DFT results

Within DFT-PBEsol, MoGeSi (C2/m, No. 12) is found to have a lowest optical-branch frequency at the BZ center (negative for an imaginary mode) of 162.8 cm^-1.